| Compound | Symmetry | Case | Theory | Remark | Result | experiment |
|---|---|---|---|---|---|---|
| β-trisilicon tetranitride | P6_3/m, hexagonal | complex formed by a Si antisite on the N site and a H interstitial defect, lowest-energy structure taken separately for each charge | HSE06 | the pair may not be bound; its two charges lie on unlike sites or axes; not checked against measurements | E(2+/0) - E_VBM 1.77 eV; linear pressure coefficient of ε(+2/0) − E_VBM -9 meV/GPa; rate of change with pressure of EC − ET for the (+2/0) level 23 meV/GPa | - |
| alpha-Ga2O3 | R-3c | Nb on Ga's site | DD-RSH-CAM | less sure for a partly filled d or f shell; the host's gap may be too wide | E(2+/+) - E_VBM 4.49 eV; E_CBM - E(2+/+) 1.41 eV; E(+/0) - E_VBM 5.38 eV; donor ionization energy (+/0) 0.53 eV | - |
| tungstenite (tungsten(IV) sulfide) | P6_3/mmc, hexagonal | Sn substituting for S | HSE06 | - | acceptor ionization energy (0/-) 0.63 eV; E_CBM - E(0/-) 0.96 eV; E(-/2-) - E_VBM 1.12 eV; E_CBM - E(-/2-) 0.47 eV | - |
| vacancy of Sn beside a vacancy of S in free-standing monolayer 1T-SnS2 | - | - | HSE06 | an unsure charge correction; a charge is only barely stable; such values missed their lab check | E(0/2-) - E_VBM 2.44 eV; E_CBM - E(0/2-) 0.08 eV; ε(0/-2) − E_vac -5.00 eV | - |
| zinc-blende InSb | F-43m | Zn on In's site | r2SCAN+rVV10 with HSE06 band edges + a hydrogenic model with r2SCAN's band mass | an unsure finite-size correction; spin-orbit coupling matters here, and is left out; this method missed its lab check | acceptor ionization energy (0/-) 0.02 eV; E_CBM - E(0/-) 0.34 eV | InSb (F-43m): defect level above the valence band = 9.1 meV (for Zn, acceptor, In site, far-infrared absorption), defect level above the valence band = 10 meV, or 0.01 eV (for Zn, acceptor) |
| monoclinic hafnium(IV) oxide | - | Be substituting for Hf, N↑ − N↓ equivalent to 0 μB at q = 0 and 1 μB at q = -1, higher-lying local minimum at q = -1 | r²SCAN | it has rearranged away from the named sites; the same atoms are lower as another defect; one charge is never the lowest (negative U); this method missed its lab check | acceptor ionization energy (0/-) 0.95 eV; E_CBM - E(0/-) 3.64 eV | - |
| c-diindium trioxide | - | Re substituting for In, lowest-energy structure taken separately for each charge | DD-r2SCAN | its two charges lie on unlike sites or axes; not checked against measurements | E(2+/+) - E_VBM 2.31 eV; linear pressure coefficient of ε(+2/+1) − E_VBM -5 meV/GPa; rate of change with pressure of EC − ET for the (+2/+1) level 41 meV/GPa | - |
| tetraboron carbide (B4C) | Cm, monoclinic | Cl interstitial defect | DD-RSH-CAM | a lower state may be missing; this method missed its lab check | E(2-/3-) - E_VBM 3.03 eV; E_CBM - E(2-/3-) 0.98 eV | - |
| F adatom on freestanding monolayer 1T-HfSe2 | - | - | r2SCAN+rVV10 | a shallow level, mostly set by the cell's size; depends on the cell's size; such values missed their lab check | acceptor ionization energy (0/-) 0.18 eV; E_CBM - E(0/-) 0.77 eV; ε(0/-1) − E_vac -5.72 eV | - |
| h-BN | P63/mmc | Sb on B's site | DD-RSH-CAM | - | E(2+/+) - E_VBM 1.13 eV; E_CBM - E(2+/+) 5.60 eV; E(+/0) - E_VBM 1.40 eV; donor ionization energy (+/0) 5.33 eV; E(0/2-) - E_VBM 5.81 eV; E_CBM - E(0/2-) 0.92 eV | - |
| gallium mononitride (GaN) | - | Ni interstitial defect | DD-RSH-CAM | a lower state may be missing; less sure for a partly filled d or f shell; this method missed its lab check | E(2+/+) - E_VBM 2.47 eV; E_CBM - E(2+/+) 1.16 eV | - |
| borosilicate glass with four B for every 15 Si, containing one interstitial In atom | - | lowest-energy site per supercell, averaged over supercells | r²SCAN | not checked against measurements; the glass is a bond-switching model; inside a band | E(3+/+) - E_VBM -0.29 eV | - |
| diamond (carbon) | - | substitutional K dopant | HSE06 | the host's gap may be too narrow | E(+/0) - E_VBM 2.10 eV; donor ionization energy (+/0) 3.20 eV; acceptor ionization energy (0/-) 3.11 eV; E_CBM - E(0/-) 2.19 eV; E(-/2-) - E_VBM 4.41 eV; E_CBM - E(-/2-) 0.89 eV | - |
| sinoite (disilicon dinitride oxide) | - | Au substituting for Si | r2SCAN with HSE06 band edges | spin-orbit coupling matters here, and is left out; less sure for a partly filled d or f shell; the host's gap may be too narrow | E(+/0) - E_VBM 0.70 eV; donor ionization energy (+/0) 5.91 eV; acceptor ionization energy (0/-) 2.04 eV; E_CBM - E(0/-) 4.57 eV; E(-/2-) - E_VBM 3.37 eV; E_CBM - E(-/2-) 3.24 eV | - |
| 4H-carborundum | P6_3mc, hexagonal | Rh interstitial defect, lowest-energy structure taken separately for each charge | HSE06 | not checked against measurements | acceptor ionization energy (0/-) 1.65 eV; linear pressure coefficient of ε(0/-1) − E_VBM -6 meV/GPa; rate of change with pressure of EC − ET for the (0/-1) level 9 meV/GPa | - |
| Ti adatom on freestanding monolayer 1T-HfS2 | - | - | rev-vdW-DF2 | such values missed their lab check | E(2+/+) - E_VBM 0.25 eV; E_CBM - E(2+/+) 0.97 eV; ε(+2/+1) − E_vac -6.27 eV; E(+/0) - E_VBM 0.83 eV; donor ionization energy (+/0) 0.39 eV; ε(+1/0) − E_vac -5.69 eV | - |
| hexagonal lanthanum sesquioxide | P-3m1, trigonal | Cl substituting for O, at the 1a Wyckoff position with 6 La + 6 O neighbours, average distance 2.94 Å | DD-RSH-CAM | r2SCAN misplaces the host's 4f levels; a less sure level; may be too shallow; the host's gap may be too wide; this method missed its lab check | E(+/0) - E_VBM 5.55 eV; donor ionization energy (+/0) 0.73 eV | - |
| O-site N in amorphous In-Zn mixed oxide ([In]:[Zn] = 1:5) | - | parent site O, CN = 3: Zn (1.94 Å), In (2.09 Å), In (2.25 Å) | HSE06 | a learned potential made the glass; not checked against measurements, and a related check on crystals missed; one site in one model; may include the glass's own relaxation | E(+/-) - E_VBM 1.82 eV | - |
| aluminium nitride (AlN) | - | P substituting for N, lowest-energy structure taken separately for each charge | r²SCAN | not checked against measurements | E(+/0) - E_VBM 0.50 eV; linear pressure coefficient of ε(+1/0) − E_VBM 5 meV/GPa; rate of change with pressure of EC − ET for the (+1/0) level 37 meV/GPa | - |
| vacancy on an inner site of S in free-standing monolayer TiS3 | - | - | HSE06 | a shallow level, mostly set by the cell's size; depends on the cell's size; the same atoms are lower as another defect; such values missed their lab check | E(+/0) - E_VBM 0.79 eV; donor ionization energy (+/0) 0.30 eV; ε(+1/0) − E_vac -4.97 eV | - |
| sapphire (aluminum(III) oxide) | - | Co substituting for Al | HSE06 | less sure for a partly filled d or f shell; the host's gap may be too narrow; this method missed its lab check | E(+/0) - E_VBM 1.11 eV; donor ionization energy (+/0) 7.00 eV; acceptor ionization energy (0/-) 3.23 eV; E_CBM - E(0/-) 4.88 eV; E(-/2-) - E_VBM 6.84 eV; E_CBM - E(-/2-) 1.27 eV | - |
| ferroelectric lithium metaniobate | - | Cr substituting for Li | G₀W₀@r2SCAN + r2SCAN relaxation energies | less sure for a partly filled d or f shell; an unsure finite-size correction; a charge may not be stable; the host's gap is unsure; not converged with the cell's size; not checked against measurements | E(5+/4+) - E_VBM 1.17 eV | - |
| magnesium monoxide (MgO) | - | Sn substituting for Mg | HSE06 | the host's gap may be too narrow | E(2+/0) - E_VBM 4.47 eV; E_CBM - E(2+/0) 2.07 eV | - |
| anatase titanium(IV) oxide | I4_1/amd, tetragonal | vanadium substituting for Ti, lowest-energy structure taken separately for each charge | HSE06 | not checked against measurements | acceptor ionization energy (0/-) 3.00 eV; linear pressure coefficient of ε(0/-1) − E_VBM 15 meV/GPa; rate of change with pressure of EC − ET for the (0/-1) level -16 meV/GPa | - |
| hafnium(IV) silicate (HfSiO4) | I4_1/amd, tetragonal | P substituting for Si, net spin moment: 0 μB for charge +1, 1 μB for charge 0 | HISS | one charge is never the lowest (negative U); this method missed its lab check | E(+/0) - E_VBM 7.54 eV; donor ionization energy (+/0) 0.67 eV | - |
| Zr-site Mn in free-standing 1T-ZrS2 single layer | - | - | r2SCAN+rVV10 with spin–orbit coupling | such values missed their lab check | acceptor ionization energy (0/-) 1.01 eV; E_CBM - E(0/-) 0.48 eV; ε(0/-1) − E_vac -5.74 eV; E(-/2-) - E_VBM 1.57 eV; E_CBM - E(-/2-) -0.08 eV; ε(-1/-2) − E_vac -5.19 eV | - |
| diamond cubic Si | Fd-3m | Ir on Si's site, in its lowest form at each charge | HSE06 | the spin is unsure | acceptor ionization energy (0/-) 0.93 eV; linear pressure coefficient of ε(0/-1) − E_VBM -8 meV/GPa; rate of change with pressure of EC − ET for the (0/-1) level -10 meV/GPa | Si (Fd-3m): defect level below the conduction band = 0.24 eV (for Ir, acceptor, substitutional, DLTS) |
| monoclinic ZrO2 | P21/c | Sn on Zr's site | r2SCAN with HSE06 band edges | the host's gap may be too narrow; the carriers probably lie mostly on the host's atoms | E(0/2-) - E_VBM 4.39 eV; E_CBM - E(0/2-) 0.81 eV | - |
| excess Ga atom dissolved in OSG (SiCOH) with 1 methyl : 3 Si | - | lowest-energy site per supercell, averaged over supercells | r2SCAN+rVV10 on r2SCAN geometries | not checked against measurements; the glass is a bond-switching model | E(+/0) - E_VBM 4.38 eV | - |
| YAl3N4 | Cm | Zn on Y's site, an ordered alloy | DD-RSH-CAM | this method missed its lab check | E(+/0) - E_VBM 1.20 eV; donor ionization energy (+/0) 3.06 eV; acceptor ionization energy (0/-) 1.59 eV; E_CBM - E(0/-) 2.68 eV | - |
| α-quartz SiO2 | P3221 | S on O's site next to a vacancy of O, net spin 1 μB at charge -1 and 0 μB at charge -2, in a metastable form at charge -2 | r²SCAN | the same atoms are lower as another defect; one charge would lose its carrier to a band; this method missed its lab check | E(-/2-) - E_VBM 6.98 eV; E_CBM - E(-/2-) -0.37 eV | - |
| amorphous Nb2O5 with one added Cu atom | - | lowest-energy site per supercell, averaged over supercells | r²SCAN | not checked against measurements; a learned potential made the glass | E(2+/+) - E_VBM 2.02 eV | - |